DFT results

At the DFT-r2SCAN level, Mg2TiO3 (P-1, triclinic) shows a maximum atomic magnetic moment μ_max of 0.30 μB, a magnetization of 0.00 T and an E(lowest non-FM order) − E(FM) of -1 meV per magnetic atom.
At the r2SCAN+U level, La2Cu2O5 (Pnma, orthorhombic) shows a maximum atomic magnetic moment μ_max of 0.64 μB, a magnetization of 0.00 T and an E(lowest non-FM order) − E(FM) of -127 meV per magnetic atom.
At the r2SCAN+rVV10 level, Ta5Se8 (C2/m, monoclinic) shows a maximum atomic magnetic moment μ_max of 0.53 μB, a magnetization of 0.00 T, a magnitude of the spin polarisation of the Fermi-level density of states of 0.00 % and an E(lowest non-FM order) − E(FM) of -5 meV per magnetic atom.
According to DFT-r2SCAN, ScTiH3 (P4/nmm, tetragonal) (remark: the magnetic order is undecided) has a maximum atomic magnetic moment μ_max of 0.22 μB, a magnetization of 0.00 T, a magnitude of the spin polarisation of the Fermi-level density of states of 0.00 % and an E(lowest non-FM order) − E(FM) of -2 meV per magnetic atom.
At the DFT-r2SCAN level, Ni3Sb (I4/mmm, tetragonal) shows a maximum atomic magnetic moment μ_max of 0.20 μB, a magnetization of 0.00 T and a magnitude of the spin polarisation of the Fermi-level density of states of 4 %.
At the DFT-r2SCAN level, gadolinium oxide (Ia-3, cubic) (remark: the magnetic order is undecided) shows a maximum atomic magnetic moment μ_max of 6.86 μB, a magnetization of 0.00 T and an E(lowest non-FM order) − E(FM) of -5 meV per magnetic atom.
According to DFT-r2SCAN, AlNb3O8 (P-4m2, tetragonal) (remark: the magnetic order is undecided) has a maximum atomic magnetic moment μ_max of 0.54 μB, a magnetization of 0.11 T, a magnitude of the spin polarisation of the Fermi-level density of states of 66 % and an E(lowest non-FM order) − E(FM) of 2.1 meV per magnetic atom.
At the DFT-r2SCAN level, Cr3TcBe (R3m, rhombohedral) shows a maximum atomic magnetic moment μ_max of 2.38 μB and a magnetization of 0.00 T.
According to r2SCAN+rVV10, Ti6PbTe (Pm-3) (remark: the magnetic order is undecided) has a maximum atomic magnetic moment μ_max of 0.57 μB, a magnetization of 0.40 T, a magnitude of the spin polarisation of the Fermi-level density of states of 6 % and an E(lowest non-FM order) − E(FM) of 4 meV per magnetic atom.
According to r2SCAN+rVV10, CuCrTiS4 (P4122, tetragonal) has a maximum atomic magnetic moment μ_max of 2.69 μB, a magnetization of 0.00 T and an E(lowest non-FM order) − E(FM) of -5 meV per magnetic atom.
At the DFT-r2SCAN level, CoTi6N4 (Cmcm, orthorhombic) (remark: the magnetic order is undecided) shows a maximum atomic magnetic moment μ_max of 0.71 μB, a magnetization of 0.05 T, a magnitude of the spin polarisation of the Fermi-level density of states of 5 % and an E(lowest non-FM order) − E(FM) of 0.0 meV per magnetic atom.
At the DFT-r2SCAN level, La3MnON4 (I4/mcm) shows a maximum atomic magnetic moment μ_max of 1.40 μB, a magnetization of 0.00 T and an E(lowest non-FM order) − E(FM) of -25 meV per magnetic atom.
According to DFT-r2SCAN, Fe5Co24 (I-43m) has a maximum atomic magnetic moment μ_max of 3.14 μB, a magnetization of 2.11 T, a magnitude of the spin polarisation of the Fermi-level density of states of 73 % and an E(lowest non-FM order) − E(FM) of 41 meV per magnetic atom.
At the r2SCAN+U level, cerium(III) vanadium(III) oxide (P21/m, monoclinic) (remark: the magnetic order is undecided) shows a maximum atomic magnetic moment μ_max of 1.68 μB, a magnetization of 0.09 T, a magnitude of the spin polarisation of the Fermi-level density of states of 26 % and an E(lowest non-FM order) − E(FM) of -2 meV per magnetic atom.
At the r2SCAN+U level, Cs3MnO3 (P-1, triclinic) shows a maximum atomic magnetic moment μ_max of 3.14 μB, a magnetization of 0.00 T and an E(lowest non-FM order) − E(FM) of -27 meV per magnetic atom.
At the r2SCAN+U level, Cs2Ni2W3O12 (C2/c, monoclinic) shows a maximum atomic magnetic moment μ_max of 1.72 μB, a magnetization of 0.00 T and an E(lowest non-FM order) − E(FM) of -3 meV per magnetic atom.
According to r2SCAN+U, Cr12O17 (C2, monoclinic) has a maximum atomic magnetic moment μ_max of 2.51 μB, a magnetization of 0.00 T and an E(lowest non-FM order) − E(FM) of -65 meV per magnetic atom.
According to DFT-r2SCAN, Co2BC (Amm2, orthorhombic) has a maximum atomic magnetic moment μ_max of 1.32 μB, a magnetization of 0.00 T, a magnitude of the spin polarisation of the Fermi-level density of states of 0.00 % and an E(lowest non-FM order) − E(FM) of -45 meV per magnetic atom.
At the DFT-r2SCAN level, NiPtO3 (P21/c, monoclinic) shows a maximum atomic magnetic moment μ_max of 1.58 μB, a magnetization of 0.00 T and an E(lowest non-FM order) − E(FM) of -2 meV per magnetic atom.
According to r2SCAN+U, vanadium monoxide (P-6m2, hexagonal) has a maximum atomic magnetic moment μ_max of 1.93 μB, a magnetization of 0.00 T and an E(lowest non-FM order) − E(FM) of -563 meV per magnetic atom.
According to r2SCAN+U, Ag4PbNiO6 (P312, trigonal) has a maximum atomic magnetic moment μ_max of 1.65 μB, a magnetization of 0.00 T, a magnitude of the spin polarisation of the Fermi-level density of states of 0.00 % and an E(lowest non-FM order) − E(FM) of -8 meV per magnetic atom.
According to r2SCAN+U, Pr2CoTiO6 (P21/c) (remark: 4f moments left out) has a maximum atomic magnetic moment μ_max of 2.60 μB, a magnetization of 0.00 T and an E(lowest non-FM order) − E(FM) of -4 meV per magnetic atom.
At the r2SCAN+U level, Na2NiO2 (I4/mmm, tetragonal) shows a maximum atomic magnetic moment μ_max of 1.40 μB, a magnetization of 0.00 T and an E(lowest non-FM order) − E(FM) of -19 meV per magnetic atom.
At the r2SCAN+U level, CuPt3O6 (Cmmm, orthorhombic) (remark: the magnetic order is undecided) shows a maximum atomic magnetic moment μ_max of 0.62 μB, a magnetization of 0.09 T, a magnitude of the spin polarisation of the Fermi-level density of states of 47 % and an E(lowest non-FM order) − E(FM) of 1 meV per magnetic atom.